{"compound": "tetragonal CaZnSiTe4", "space_group": "I-4", "method": "LAK", "remark": "doubtful: the cell and its end members may not have kept one structure", "alloy formation enthalpy from the I-42m parent compounds Ca2SiTe4 and Zn2SiTe4 [meV/atom]": -2.384}